* PtAs$_2$(100) grown on KNbO$_3$(010): r2SCAN+rVV10 with HSE06 band edges barrier height for holes going from PtAs$_2$ to KNbO$_3$ 2.77 eV
* PbTe(110) grown on CsCl(110): r2SCAN+rVV10 with HSE06 band edges barrier height for holes going from PbTe to CsCl 2.56 eV
* ZnSe(100) grown on LaYO$_3$(100): r2SCAN+rVV10 with HSE06 band edges barrier height for holes going from ZnSe to LaYO$_3$ 2.03 eV, barrier height for electrons going from LaYO$_3$ to ZnSe -1.99 eV
* InGaAs$_2$(001) [zincblende (100)] grown on cubic CdS(100), lattice match 2: r2SCAN+rVV10 with dielectric-dependent hybrid r2SCAN band edges (remark: not checked against measurements) barrier height for holes going from InGaAs$_2$ to CdS 1.42 eV, barrier height for electrons going from CdS to InGaAs$_2$ -0.59 eV